Calculations on a (110)-oriented film of BaZn (ca. 11 Å thick) with optB88-vdW yield a work function φ of 1.41 eV.

With HSE06, we obtain for a (100)-oriented film of Co3Ni2Pt (thickness ≈ 11 Å, indices referred to the ordered cell, Fe substituted for the outermost Ni) a magnetic moment per atom of 1.64 μ_B/atom.

With PET-OMAD-S (machine-learned potential), we obtain for the (11-20) surface plane of GeInN2Ti4 [P-6m2] (4.5 Å thick film) a surface energy σ of 2.01 J/m2.

Calculations on C4CrMo4Ta [P2/m] with PBEsol+DMFT yield a max. long-lived d moment (PM state) of 0.856 μB, a largest instantaneous d-shell magnetic moment of 2.112 μB and a mass enhancement factor of 1.418.

With r²SCAN, we obtain for Hf at the La position (Hf_La) (8-fold site) in CuLa4O7 [C2/m] (x_Hf = 25%) a lattice constant a of 12.14 angstrom, a unit-cell edge length b of 4.023 angstrom, a c of 9.951 angstrom and a relative change in volume per atom of 12.25 %.

With PET-OMAD-S (machine-learned potential), we obtain for the (110) surface plane of PdSiTi [Pnma] (9.7 Å thick film) a surface energy σ of 2.26 J/m2.

With SevenNet-l3i5 (machine-learned potential), we obtain for Hf9Nb2O3Ta [P-3m1] a Voigt–Reuss–Hill shear modulus of 37.24 GPa, a Hill-averaged Young's modulus of 102.6 GPa, a highest Γ-point phonon frequency of the simulation cell of 349.0 cm^-1, a VRH Poisson's ratio of 0.378, a longitudinal sound velocity vl (polycrystalline) of 3.836 km/s and a vt (polycrystal) of 1.700 km/s.

With PET-OMat-S (machine-learned potential), we obtain for Au11BaZn [C2/m] a Voigt–Reuss–Hill shear modulus of 10.82 GPa, a Hill-averaged Young's modulus of 31.28 GPa and a VRH Poisson's ratio of 0.446.

Calculations on As at the Si position (As_Si) in beta-NaFeO2-type magnesium silicon nitride (1 out of 8) with r²SCAN yield a net μ_spin per cell of 1 μB and a maximum atom-resolved spin moment of 0.290 μB.

Calculations on the (11-20) surface plane of CaCu2MgP2 [P-3m1] (3.9 Å thick film) with r²SCAN yield a surface energy σ of 1.03 J/m2.

With optB88-vdW, we obtain for the (10-10) surface plane of N3Sc2Zr [P-3m1] (5.5 Å thick film) a DOS within ~0.2 eV of EF of 0.251 states/eV per atom.

Calculations on C2SSeTi4 [P-6m2] with BEEF-vdW (remark: doubtful: it includes the strain energy of another functional's geometry) yield a formation energy per atom of -1.17 eV per atom.

With PBEsol, we obtain for Pd at the Ni position (Pd_Ni) in MgNi2Sb [Fm-3m] (1 out of 16) a substitution energy E_sub of -0.52 eV.

With PBEsol, we obtain for Fe at the Ni position (Fe_Ni) in Ni2SrZn3 [P6/mmm] (1 out of 12) a DOS within ~0.4 eV of EF of 0.538 states/eV per atom, a DOS spin polarization near EF of -7.21 %, a net μ_spin per cell of 1.813 μB and a maximum atom-resolved spin moment of 2.207 μB.

Calculations on Cu2GeO4 [C2/c] with PBEsol+U yield a calculated largest Eg near the Fermi energy of 1.051 eV and a calculated highest occupied to lowest unoccupied eigenvalue gap of 1.051 eV.

Calculations on Mn at the Fe position (Mn_Fe) in Fe2PdPtSi2 [P4mm] (1 out of 8) with HSE06 (remark: doubtful: the cell isn't fully relaxed) yield a DOS within ~0.4 eV of EF of 0.301 states/eV per atom, a DOS spin polarization near EF of -14.69 %, a net μ_spin per cell of 20.46 μB and a maximum atom-resolved spin moment of 3.788 μB.

Calculations on A15 PtTa3 with MACE-MPA-0 (machine-learned potential) yield a Voigt–Reuss–Hill shear modulus of 105.2 GPa, a Hill-averaged Young's modulus of 282.9 GPa, an elastic stiffness constant C11 of 493.6 GPa, an elastic stiffness constant C12 of 210.6 GPa, an elastic stiffness constant C44 of 86.06 GPa and a highest Γ-point phonon frequency of the simulation cell of 146.2 cm^-1.

Calculations on a neutral Mg vacancy (V_Mg) (site 2 of 2) in CdF8Mg3 [Cmmm] (24-atom simulation cell) with HSE06 yield a calculated largest Eg near the Fermi energy of 6.152 eV, a calculated highest occupied to lowest unoccupied eigenvalue gap of 0.265 eV, a net μ_spin per cell of 2 μB and a maximum atom-resolved spin moment of 0.474 μB.

Calculations on spinel O4V2Zn with HSEsol (remark: not the ground state) yield a DOS within ~0.4 eV of EF of 0.019 states/eV per atom and a maximum atom-resolved spin moment of 1.643 μB. Measurements on it find an ordered moment of 0.8 μB (for V).

Calculations on SrPt2In2 [P21/m] with PBEsol yield a DOS within ~0.2 eV of EF of 0.481 states/eV per atom.

Calculations on AsHgPd5 [P4/mmm] with r²SCAN yield a lattice constant a of 4.022 angstrom and a c of 7.054 angstrom.

Calculations on a neutral native N interstitial (N_i) in Cr2MoN4Nb [P3m1] (32-atom simulation cell) with r2SCAN+rVV10 (remark: doubtful) yield a DOS spin polarization near EF of 11.55 % and a maximum atom-resolved spin moment of 2.386 μB.

Calculations on Nb3Ge2 [P4/mbm] with LDA yield a DOS within ~0.2 eV of EF of 0.634 states/eV per atom.

With PBEsol, we obtain for Sc4Rh2AuCu [R-3m] a DOS within ~0.4 eV of EF of 0.628 states/eV per atom.

Calculations on O10SnTi2Zn2Zr [Cm] with r2SCANh (remark: doubtful: it includes the strain energy of another functional's geometry) yield an E_mix (ref. Zn2ZrTi3O10 and Zn2ZrSn3O10, both Cm) of 19.52 meV atom⁻¹.

Calculations on the (010) surface plane of Al2Cu2Ni [Cm] (3.5 Å thick film) with HSE06 yield a calculated E_gap of 0.00 eV.

Calculations on the (10-10) surface of ReO3 [P6/mmm] (12.3 Å film) with LDA yield a DOS within ~0.2 eV of EF of 0.264 states/eV per atom.

Calculations on the (0001) surface plane of Al4Pt2Ti [R-3m] (13.8 Å thick film) with HSE06 yield a calculated E_gap of 0.00 eV.

With r2SCAN+D3(BJ), we obtain for a sheet of Nb2WMo2S10 [Cm] (2 layers) a work function φ of 6.07 eV.

Calculations on Al3PdRh2Zr3 [P31m] with r²SCAN yield a lattice constant a of 7.236 angstrom and a c of 3.435 angstrom.

Calculations on the (010) surface plane of CdTe3Zn2 [Imm2] (6.6 Å thick film) with LDA (remark: doubtful: it includes the strain energy of another functional's geometry) yield a surface energy σ of 0.41 J/m2.

With r²SCAN, we obtain for As12Cd3Ge5SnZn3 [P1] (remark: doubtful: the gap is so narrow that the bands may be inverted) a reciprocal of the direction-averaged inverse hole effective mass of 0.051 m_0.